Relaxed structures from a DFT study of these cases:
- N on Si's site with added H near the interface of SiO2 on Si(001) (model 2)
- N on Si's site near the interface of SiO2 on Si(001) (model 2)

They can include metastable forms and reference structures, such as a clean host or a free molecule. Learned potentials proposed many of the starting structures, and made any amorphous part.

A periodic cell (H6NO84Si166, charge +1), relaxed in r2SCAN:
257
Lattice="12.1738 0 0 0 12.1738 0 0.0833 -0.0539 29.9199" pbc="T T T"
H 12.102 8.225 0.073
Si 9.021 6.944 0.163
Si 4.101 5.277 0.649
Si 7 10.752 0.582
O 7.824 7.93 0.672
Si 0.905 0.421 0.846
O 8.586 5.569 0.906
Si 10.031 3.01 1.092
O 3.92 6.83 1.067
Si 11.125 7.759 1.072
H 3.506 1.242 1.158
Si 4.894 1.77 1.226
Si 12.166 4.089 1.225
O 2.024 11.438 1.159
Si 10.88 11.648 1.275
O 2.984 9.114 1.899
Si 7.305 8.836 1.957
Si 6.129 0.069 2.239
Si 8.715 4.605 2.226
Si 1.113 2.344 2.32
Si 4.73 3.78 2.358
Si 3.543 7.664 2.419
Si 9.9 1.157 2.499
Si 12.031 6.076 2.452
Si 10.968 9.651 2.47
Si 2.498 10.575 2.465
Si 6.725 4.284 3.541
Si 5.578 8.011 3.536
Si 9.019 9.188 3.642
Si 4.338 11.507 3.638
Si 7.915 0.668 3.661
Si 2.951 3.023 3.682
Si 1.782 6.681 3.693
Si 10.258 5.47 3.823
Si 0.617 10.224 3.835
Si 11.627 1.819 3.894
Si 6.121 6.132 4.915
Si 3.668 1.178 4.989
Si 7.297 2.489 5.006
Si 4.933 9.726 5.043
Si 8.483 10.997 5.04
Si 2.382 4.851 5.056
Si 9.633 7.355 5.063
Si 0.04 12.11 5.144
Si 10.953 3.666 5.169
Si 1.219 8.432 5.172
Si 4.281 5.487 6.323
Si 1.89 0.568 6.436
Si 5.479 1.834 6.37
Si 9.099 3.041 6.447
Si 7.851 6.707 6.423
Si 11.501 7.891 6.449
Si 3.092 9.097 6.426
Si 6.704 10.36 6.437
Si 10.332 11.541 6.427
Si 0.607 4.276 6.491
Si 4.876 3.665 7.732
Si 6.088 0.013 7.763
Si 9.735 1.198 7.783
Si 1.249 2.409 7.782
Si 8.493 4.881 7.786
Si 12.142 6.091 7.831
Si 3.683 7.275 7.768
Si 7.288 8.528 7.802
Si 10.945 9.733 7.807
Si 2.473 10.923 7.803
Si 7.917 0.578 9.134
Si 11.59 1.784 9.133
Si 3.069 3.045 9.132
Si 6.682 4.26 9.145
Si 1.834 6.711 9.135
Si 10.317 5.465 9.169
Si 5.471 7.911 9.165
Si 9.125 9.113 9.16
Si 0.615 10.336 9.163
Si 4.289 11.558 9.15
Si 3.659 1.199 10.499
Si 7.294 2.397 10.471
Si 10.966 3.614 10.473
Si 2.465 4.886 10.481
Si 6.107 6.098 10.522
Si 9.755 7.31 10.53
Si 1.231 8.518 10.533
Si 4.872 9.739 10.532
Si 8.518 10.935 10.521
Si 12.168 12.152 10.552
Si 9.143 2.962 11.806
Si 0.629 4.265 11.803
Si 1.856 0.564 11.892
Si 5.489 1.788 11.853
Si 4.282 5.495 11.875
Si 7.933 6.733 11.891
Si 11.577 7.908 11.911
Si 3.044 9.144 11.902
Si 6.699 10.333 11.893
Si 10.317 11.529 11.921
Si 1.254 2.458 13.142
Si 8.605 4.834 13.087
Si 4.933 3.639 13.177
Si 0.067 6.061 13.219
Si 9.649 1.183 13.272
Si 3.725 7.337 13.251
Si 7.351 8.565 13.305
Si 10.945 9.712 13.313
Si 2.396 10.907 13.335
Si 6.031 12.128 13.251
Si 11.601 1.79 14.444
Si 3.107 3.021 14.499
Si 6.817 4.284 14.456
Si 10.388 5.382 14.503
Si 1.905 6.715 14.586
Si 7.756 0.604 14.687
Si 5.518 7.957 14.678
Si 0.543 10.316 14.745
Si 4.252 11.456 14.677
Si 9.147 9.16 14.755
Si 3.499 1.142 15.847
Si 11.056 3.551 15.848
Si 2.735 4.913 15.84
Si 6.529 6.154 15.833
Si 9.532 7.085 15.883
Si 12.061 0.083 15.963
Si 7.307 2.594 15.974
Si 1.081 8.396 16.05
Si 8.457 11.033 16.14
Si 4.86 9.676 16.17
O 8.024 6.587 16.451
O 6.033 2.817 17.033
Si 0.811 4.315 17.002
Si 10.066 0.268 17.21
Si 9.345 2.556 17.192
N 3.76 7.068 17.224
Si 1.707 0.684 17.291
Si 11.55 7.113 17.26
Si 4.671 5.721 17.376
Si 3.05 8.535 17.432
Si 4.699 2.048 17.584
O 0.147 5.71 17.554
Si 6.698 10.271 17.571
H 2.181 11.675 18.066
O 3.551 2.996 18.313
Si 1.895 2.792 18.432
O 10.847 10.012 18.647
O 5.235 1.043 18.715
O 9.005 3.143 18.692
O 11.19 7.477 18.791
O 5.107 5.335 18.92
O 2.776 8.856 19.011
Si 5.904 11.816 19.138
Si 10.75 11.532 19.224
Si 7.295 8.832 19.441
O 6.426 7.468 19.492
O 8.873 8.45 19.503
Si 10.458 8.702 19.511
O 12.202 11.951 19.828
O 4.716 10.992 19.866
O 1.419 3.073 19.969
O 7.1 0.008 20.155
Si 5.454 6.354 20.16
Si 9.345 3.094 20.276
O 10.963 3.127 20.356
O 9.643 11.492 20.418
Si 2.938 8.264 20.529
O 4.074 7.093 20.644
H 6.991 9.595 20.67
O 2.479 12.025 20.87
Si 8.425 0.194 21.048
O 8.862 1.741 20.993
O 8.551 4.29 21.027
O 1.482 7.779 21.027
O 11.135 8.868 20.956
Si 0.231 2.93 21.073
Si 0.895 0.011 21.193
Si 3.754 11.044 21.161
O 6.251 5.58 21.364
O 3.315 9.523 21.469
O 0.464 1.472 21.734
O 11.587 6.497 21.836
Si 12.225 7.974 21.762
Si 7.351 4.602 22.094
O 0.289 4.015 22.246
O 0.568 11.106 22.318
O 4.641 11.545 22.4
H 8.171 11.956 22.425
O 6.618 3.23 22.582
Si 11.932 5.372 22.932
O 0.157 8.72 23.202
O 8.05 5.207 23.448
Si 12.176 10.291 23.578
O 4.891 1.565 23.715
O 0.965 5.949 23.816
O 10.639 10.763 23.795
Si 4.579 -0.003 23.881
O 10.647 5.222 23.867
Si 6.067 2.62 23.991
Si 9.244 4.801 24.498
O 3.096 11.928 24.47
O 9.379 3.196 24.682
O 7.22 1.841 24.836
O 8.147 10.624 24.821
O 5.451 3.829 24.853
O 3.142 5.226 24.923
O 5.487 6.426 24.904
O 0.881 10.597 24.91
O 5.665 11.498 24.857
O 6.195 8.939 25
Si 9.664 11.112 25.04
O 9.58 0.558 25.213
Si 1.577 5.461 25.21
Si 8.73 1.925 25.429
Si 4.663 5.116 25.385
Si 6.683 10.41 25.45
Si 2.315 11.02 25.546
O 0.88 4.038 25.62
O 9.052 5.526 25.942
Si 5.919 7.63 25.888
O 3.193 9.723 25.952
O 10.272 10.222 26.242
O 1.31 6.655 26.273
O 2.855 2.518 26.431
Si 1.328 2.95 26.744
O 7.248 7.26 26.731
O 0.39 1.604 26.851
O 2.106 11.82 26.932
O 8.715 2.238 27.015
O 4.673 5.1 27.006
O 4.729 7.892 26.951
H 3.552 2.555 27.095
O 6.693 10.488 27.086
Si 8.179 6.035 27.213
Si 3.647 9.012 27.345
O 11.97 8.528 27.513
Si 1.044 7.461 27.649
Si 11.086 9.904 27.588
Si 0.842 0.278 27.705
O 7.24 4.791 27.686
O 11.96 11.242 27.884
O 5.373 2.888 28.045
O 2.355 8.337 28.045
O 1.185 3.716 28.145
Si 5.702 4.485 28.072
O 5.482 0.277 28.293
O 4.384 10.054 28.358
Si 5.805 10.851 28.418
O 9.233 0.167 28.512
Si 8.831 1.738 28.532
O 9.065 6.578 28.473
O 0.833 6.29 28.772
O 9.961 9.803 28.777
Si 5.825 1.677 29.037
O 1.218 0.785 29.202
O 7.415 1.852 29.298
Si 1.271 4.803 29.312
O 9.841 2.655 29.402
O 5.425 5.128 29.524
Si 9.353 11.11 29.599
O 2.826 4.784 29.809

A periodic cell (H6NO84Si166, charge +1), relaxed in r2SCAN:
257
Lattice="12.1738 0 0 0 12.1738 0 0.0833 -0.0539 29.9199" pbc="T T T"
H 12.098 8.206 0.07
Si 9.037 6.942 0.192
Si 4.097 5.247 0.639
Si 7.018 10.738 0.57
O 7.822 7.916 0.676
Si 0.904 0.413 0.84
O 8.592 5.559 0.911
H 3.5 1.226 1.131
Si 10.042 3.002 1.097
O 3.869 6.797 1.051
Si 11.132 7.754 1.086
O 2.021 11.425 1.142
Si 4.887 1.75 1.214
Si 0.003 4.087 1.224
Si 10.887 11.639 1.278
O 2.968 9.097 1.88
Si 7.297 8.829 1.953
Si 6.126 0.052 2.222
Si 8.714 4.591 2.228
Si 1.111 2.336 2.317
Si 4.724 3.759 2.351
Si 3.525 7.645 2.403
Si 2.492 10.56 2.448
Si 9.897 1.148 2.494
Si 12.03 6.067 2.457
Si 10.967 9.645 2.475
Si 6.718 4.27 3.53
Si 5.562 7.997 3.515
Si 7.905 0.659 3.646
Si 9.009 9.18 3.632
Si 4.33 11.492 3.618
Si 2.947 3.009 3.676
Si 1.776 6.672 3.694
Si 10.253 5.459 3.82
Si 0.616 10.216 3.827
Si 11.622 1.81 3.887
Si 6.105 6.121 4.898
Si 3.658 1.163 4.976
Si 7.284 2.478 4.994
Si 2.371 4.838 5.049
Si 4.913 9.712 5.025
Si 8.468 10.988 5.025
Si 9.619 7.346 5.053
Si 0.03 12.1 5.133
Si 10.944 3.655 5.162
Si 1.206 8.423 5.166
Si 4.268 5.476 6.312
Si 1.877 0.558 6.422
Si 5.466 1.825 6.356
Si 9.085 3.031 6.431
Si 7.833 6.698 6.408
Si 11.486 7.883 6.435
Si 3.079 9.089 6.415
Si 6.683 10.353 6.414
Si 10.316 11.533 6.405
Si 0.595 4.264 6.483
Si 6.073 0.006 7.747
Si 4.855 3.654 7.72
Si 9.717 1.187 7.763
Si 1.23 2.393 7.773
Si 8.469 4.869 7.77
Si 12.119 6.08 7.817
Si 3.662 7.266 7.756
Si 7.259 8.523 7.778
Si 10.921 9.726 7.787
Si 2.455 10.916 7.79
Si 7.905 0.574 9.117
Si 11.565 1.769 9.119
Si 3.044 3.031 9.122
Si 6.657 4.246 9.133
Si 1.808 6.703 9.118
Si 5.449 7.906 9.148
Si 9.096 9.114 9.129
Si 0.592 10.332 9.141
Si 4.273 11.557 9.131
Si 10.291 5.455 9.151
Si 3.635 1.189 10.496
Si 7.265 2.384 10.462
Si 10.924 3.593 10.454
Si 2.425 4.872 10.463
Si 6.078 6.09 10.502
Si 9.708 7.308 10.491
Si 1.196 8.514 10.51
Si 4.854 9.745 10.508
Si 8.506 10.934 10.5
Si 12.143 12.137 10.548
Si 9.101 2.955 11.8
Si 0.579 4.251 11.778
Si 4.245 5.481 11.843
Si 1.833 0.547 11.89
Si 5.461 1.771 11.854
Si 7.905 6.727 11.863
Si 11.52 7.921 11.866
Si 3.018 9.153 11.86
Si 6.689 10.348 11.86
Si 10.303 11.514 11.925
Si 1.202 2.443 13.128
Si 8.551 4.828 13.077
Si 12.127 6.057 13.149
Si 4.897 3.637 13.162
Si 3.671 7.339 13.187
Si 9.608 1.166 13.261
Si 7.345 8.583 13.251
Si 10.933 9.691 13.334
Si 2.369 10.883 13.339
Si 6.003 12.111 13.259
Si 11.556 1.767 14.435
Si 1.785 6.748 14.432
Si 3.071 3.002 14.471
Si 6.764 4.289 14.453
Si 10.313 5.388 14.501
Si 5.515 7.959 14.562
Si 7.723 0.6 14.694
Si 4.226 11.415 14.687
Si 9.116 9.152 14.752
Si 0.546 10.277 14.78
Si 2.545 4.951 15.673
Si 3.466 1.123 15.825
Si 10.999 3.537 15.822
Si 6.44 6.185 15.795
Si 9.453 7.083 15.906
Si 12.026 0.064 15.963
Si 7.275 2.602 15.966
Si 1.09 8.293 16.085
Si 8.43 11.023 16.146
Si 4.859 9.587 16.165
O 7.922 6.612 16.456
Si 4.349 5.991 16.949
O 5.997 2.833 17.015
Si 0.73 4.306 16.976
Si 10.03 0.272 17.216
Si 9.303 2.569 17.191
Si 1.674 0.686 17.275
Si 11.485 7.08 17.27
Si 3.182 8.279 17.343
Si 4.667 2.056 17.546
O 12.213 5.658 17.594
Si 6.687 10.231 17.574
H 2.151 11.675 18.049
O 3.525 3.003 18.269
Si 1.876 2.805 18.388
N 4.028 5.681 18.603
O 5.19 1.026 18.658
O 8.983 3.195 18.685
O 10.788 10.015 18.665
O 11.184 7.49 18.803
O 3.026 8.523 18.95
Si 5.879 11.816 19.099
Si 10.709 11.539 19.233
O 5.107 5.323 19.374
O 8.851 8.411 19.54
Si 10.434 8.697 19.529
Si 7.29 8.862 19.499
O 6.357 7.544 19.681
O 4.698 10.999 19.847
O 12.17 11.945 19.827
O 1.399 3.092 19.922
O 7.08 0.057 20.095
Si 9.336 3.137 20.267
O 10.952 3.167 20.336
O 9.609 11.516 20.435
Si 5.491 6.469 20.523
Si 2.947 8.217 20.556
H 7.055 9.703 20.692
O 2.465 12.116 20.815
O 1.455 7.751 20.948
Si 8.384 0.238 21.023
O 8.841 1.779 20.965
Si 0.224 2.964 21.037
O 4.112 7.165 21.015
O 11.123 8.87 20.97
O 8.579 4.337 21.057
Si 3.701 11.092 21.111
Si 0.88 0.051 21.17
O 3.158 9.599 21.357
O 6.382 5.718 21.64
O 0.432 1.507 21.702
Si 0.06 7.981 21.751
O 11.581 6.516 21.896
O 0.319 4.043 22.211
Si 7.463 4.629 22.213
O 0.612 11.158 22.32
O 4.583 11.528 22.378
H 8.093 12.015 22.398
O 6.699 3.255 22.629
Si 12.001 5.381 22.954
O 0.242 8.748 23.17
O 8.196 5.174 23.558
Si 12.238 10.31 23.567
O 4.979 1.539 23.68
O 1.076 5.941 23.789
O 10.695 10.754 23.795
Si 4.613 -0.016 23.858
Si 6.138 2.598 24.011
O 10.782 5.195 23.969
O 3.149 11.968 24.511
Si 9.386 4.755 24.596
O 9.502 3.147 24.741
O 7.303 1.814 24.831
O 8.199 10.61 24.794
O 5.714 11.449 24.787
O 5.502 3.776 24.9
O 3.213 5.206 24.943
O 5.563 6.383 24.895
O 0.942 10.606 24.901
O 6.275 8.899 24.973
Si 9.717 11.079 25.043
Si 1.644 5.44 25.201
O 9.645 0.518 25.259
Si 4.732 5.087 25.403
Si 6.734 10.382 25.415
Si 8.799 1.887 25.459
O 0.949 4.01 25.587
Si 2.369 11.024 25.556
Si 5.994 7.597 25.87
O 3.253 9.721 25.929
O 9.174 5.469 26.038
O 10.308 10.16 26.232
O 1.341 6.621 26.269
O 2.897 2.514 26.507
Si 1.355 2.938 26.745
O 7.322 7.221 26.71
O 0.434 1.579 26.821
O 4.796 7.882 26.919
O 8.724 2.213 27.037
O 4.742 5.103 27.022
O 6.726 10.481 27.05
O 2.143 11.788 26.959
H 3.587 2.603 27.173
Si 8.246 6.014 27.251
Si 3.706 8.995 27.316
O 12.023 8.514 27.517
Si 1.094 7.442 27.642
Si 11.122 9.879 27.587
Si 0.867 0.263 27.698
O 7.297 4.782 27.736
O 11.976 11.232 27.865
O 2.416 8.313 28.009
O 5.42 2.885 28.057
O 1.124 3.72 28.126
Si 5.754 4.481 28.1
O 5.523 0.267 28.27
O 4.432 10.035 28.336
Si 5.847 10.841 28.392
O 9.254 0.144 28.515
O 9.111 6.59 28.503
Si 8.85 1.713 28.552
O 0.886 6.291 28.782
O 9.994 9.783 28.775
Si 5.851 1.659 29.039
O 1.213 0.785 29.197
O 7.438 1.824 29.328
Si 1.284 4.787 29.304
O 9.862 2.639 29.407
O 5.45 5.122 29.546
Si 9.377 11.085 29.598
O 2.853 4.718 29.76

A periodic cell (H6NO84Si166, charge +1), relaxed in r2SCAN:
257
Lattice="12.1738 0 0 0 12.1738 0 0.0833 -0.0539 29.9199" pbc="T T T"
H 12.104 8.216 0.066
Si 9.033 6.941 0.167
Si 4.105 5.263 0.64
Si 7.011 10.746 0.571
O 7.829 7.924 0.664
Si 0.91 0.416 0.839
O 8.592 5.564 0.9
H 3.507 1.235 1.137
Si 10.041 3.005 1.083
O 3.903 6.815 1.055
Si 11.133 7.754 1.072
O 2.027 11.429 1.146
Si 4.895 1.76 1.215
Si 0.004 4.085 1.217
Si 10.887 11.642 1.268
Si 7.307 8.832 1.947
O 2.982 9.103 1.887
Si 6.131 0.06 2.226
Si 8.721 4.595 2.218
Si 1.118 2.337 2.314
Si 4.733 3.769 2.35
Si 12.037 6.068 2.448
Si 3.541 7.653 2.409
Si 9.903 1.151 2.489
Si 10.971 9.646 2.465
Si 2.5 10.565 2.453
Si 6.729 4.273 3.53
Si 5.579 8 3.523
Si 7.916 0.66 3.649
Si 9.02 9.18 3.633
Si 4.34 11.497 3.626
Si 2.956 3.011 3.675
Si 1.785 6.672 3.69
Si 10.262 5.458 3.815
Si 0.62 10.217 3.827
Si 11.63 1.811 3.885
Si 6.123 6.121 4.904
Si 3.669 1.166 4.983
Si 7.298 2.479 4.998
Si 2.385 4.839 5.049
Si 4.934 9.715 5.032
Si 8.483 10.988 5.03
Si 9.635 7.344 5.052
Si 0.04 12.101 5.135
Si 10.956 3.655 5.162
Si 1.221 8.424 5.164
Si 4.283 5.474 6.314
Si 1.889 0.559 6.429
Si 5.482 1.823 6.362
Si 9.1 3.03 6.437
Si 7.852 6.697 6.412
Si 11.501 7.882 6.438
Si 3.094 9.089 6.417
Si 6.703 10.351 6.427
Si 10.332 11.533 6.417
Si 0.609 4.263 6.484
Si 4.874 3.653 7.726
Si 6.092 0.003 7.758
Si 9.733 1.187 7.776
Si 1.244 2.396 7.78
Si 8.493 4.869 7.775
Si 12.143 6.08 7.819
Si 3.682 7.264 7.756
Si 7.288 8.517 7.791
Si 10.945 9.722 7.793
Si 2.475 10.913 7.795
Si 7.922 0.568 9.133
Si 11.582 1.772 9.132
Si 3.064 3.031 9.129
Si 6.68 4.246 9.136
Si 1.831 6.7 9.125
Si 9.126 9.104 9.147
Si 4.292 11.555 9.143
Si 10.316 5.454 9.157
Si 5.468 7.901 9.151
Si 0.615 10.327 9.15
Si 3.657 1.189 10.504
Si 7.287 2.385 10.47
Si 10.952 3.604 10.47
Si 2.454 4.873 10.473
Si 6.103 6.086 10.507
Si 9.758 7.299 10.514
Si 1.227 8.508 10.52
Si 4.874 9.732 10.516
Si 8.532 10.921 10.517
Si 12.174 12.136 10.546
Si 9.122 2.962 11.81
Si 0.612 4.251 11.797
Si 1.854 0.551 11.898
Si 5.485 1.78 11.863
Si 4.275 5.477 11.858
Si 7.93 6.726 11.866
Si 11.574 7.898 11.902
Si 3.042 9.143 11.879
Si 6.703 10.336 11.872
Si 10.341 11.501 11.924
Si 1.251 2.448 13.141
Si 8.574 4.84 13.093
Si 9.657 1.162 13.244
Si 4.92 3.636 13.188
Si 0.036 6.044 13.206
Si 3.708 7.329 13.209
Si 7.378 8.568 13.269
Si 10.976 9.685 13.344
Si 2.396 10.884 13.339
Si 6.023 12.111 13.252
Si 11.596 1.766 14.432
Si 3.095 3.006 14.515
Si 6.781 4.308 14.487
Si 10.345 5.397 14.507
Si 1.889 6.685 14.529
Si 7.776 0.593 14.649
Si 5.53 7.977 14.591
Si 4.251 11.423 14.686
Si 9.15 9.152 14.758
Si 0.59 10.252 14.791
Si 3.48 1.108 15.842
Si 11.03 3.542 15.809
Si 2.712 4.917 15.829
Si 6.459 6.211 15.839
Si 12.055 0.049 15.949
Si 7.319 2.567 15.925
Si 9.497 7.091 15.921
Si 1.178 8.295 16.112
Si 8.46 11.037 16.126
Si 4.868 9.62 16.165
O 7.953 6.635 16.469
O 6.027 2.719 16.949
Si 0.758 4.302 16.969
Si 10.064 0.269 17.192
Si 9.337 2.555 17.172
Si 4.412 6.06 17.232
Si 1.687 0.65 17.281
Si 11.545 7.09 17.274
Si 3.268 8.261 17.375
Si 6.691 10.318 17.549
Si 4.664 2.068 17.556
O 0.08 5.657 17.598
H 2.154 11.64 18.061
O 3.479 3.027 18.212
Si 1.842 2.771 18.377
O 10.831 10.021 18.648
O 5.14 1.088 18.74
O 8.995 3.151 18.672
O 11.226 7.495 18.807
N 5.066 5.468 18.908
O 3.006 8.589 18.965
O 5.524 4.305 19.06
Si 5.87 11.875 19.108
Si 10.726 11.545 19.212
O 8.865 8.424 19.458
Si 10.451 8.705 19.501
Si 7.329 8.956 19.451
O 6.34 7.668 19.628
O 12.176 11.96 19.829
O 1.403 3.083 19.922
O 4.721 11.004 19.852
O 7.081 0.099 20.096
Si 9.341 3.119 20.254
O 10.957 3.161 20.334
Si 5.479 6.523 20.35
O 9.604 11.511 20.395
Si 2.933 8.248 20.55
H 7.146 9.761 20.676
O 2.471 12.078 20.831
O 4.056 7.09 20.874
Si 8.396 0.234 21.015
O 8.868 1.772 20.991
Si 0.227 2.957 21.039
O 8.559 4.324 21.01
O 1.441 7.812 20.96
O 11.089 8.88 20.966
Si 3.733 11.086 21.125
Si 0.886 0.044 21.175
O 6.323 5.685 21.444
O 3.243 9.574 21.404
O 0.452 1.503 21.712
Si 12.205 7.999 21.747
O 11.585 6.518 21.851
Si 7.4 4.629 22.116
O 0.311 4.044 22.209
O 0.594 11.143 22.314
O 4.613 11.548 22.382
H 8.114 11.983 22.384
O 6.631 3.272 22.577
Si 11.965 5.386 22.928
O 0.188 8.748 23.178
O 8.115 5.205 23.468
Si 12.203 10.316 23.567
O 4.928 1.567 23.683
O 1.014 5.955 23.794
O 10.665 10.777 23.785
Si 4.595 0.005 23.862
O 10.705 5.218 23.894
Si 6.093 2.629 23.978
Si 9.302 4.795 24.522
O 3.121 11.959 24.482
O 9.43 3.19 24.697
O 7.257 1.848 24.804
O 8.17 10.626 24.799
O 5.69 11.491 24.815
O 5.471 3.818 24.861
O 3.173 5.232 24.924
O 5.522 6.417 24.892
O 0.91 10.612 24.899
O 6.228 8.932 24.978
Si 9.687 11.111 25.032
O 9.604 0.554 25.219
Si 1.605 5.459 25.198
Si 8.756 1.921 25.427
Si 4.692 5.115 25.387
Si 6.706 10.408 25.426
Si 2.341 11.033 25.543
O 0.911 4.031 25.592
Si 5.951 7.627 25.873
O 3.222 9.732 25.931
O 9.097 5.519 25.962
O 10.291 10.207 26.226
O 1.318 6.646 26.263
O 2.878 2.528 26.45
Si 1.344 2.952 26.733
O 7.279 7.256 26.717
O 0.415 1.599 26.831
O 4.755 7.895 26.927
O 2.127 11.814 26.939
O 8.711 2.231 27.012
O 4.703 5.108 27.006
H 3.57 2.576 27.119
O 6.707 10.493 27.06
Si 8.207 6.035 27.218
Si 3.672 9.014 27.323
O 11.991 8.527 27.506
Si 1.065 7.459 27.639
Si 11.103 9.9 27.577
Si 0.856 0.278 27.697
O 7.265 4.794 27.692
O 11.97 11.243 27.867
O 5.396 2.891 28.041
O 2.38 8.336 28.018
O 1.163 3.727 28.124
Si 5.727 4.487 28.076
O 5.503 0.278 28.275
O 4.405 10.052 28.34
Si 5.825 10.852 28.4
O 9.242 0.161 28.503
Si 8.839 1.731 28.529
O 9.087 6.584 28.476
O 0.862 6.296 28.77
O 9.975 9.8 28.764
Si 5.838 1.674 29.031
O 1.22 0.787 29.195
O 7.427 1.847 29.303
Si 1.283 4.8 29.302
O 9.854 2.649 29.392
O 5.442 5.126 29.527
Si 9.365 11.104 29.589
O 2.845 4.756 29.779
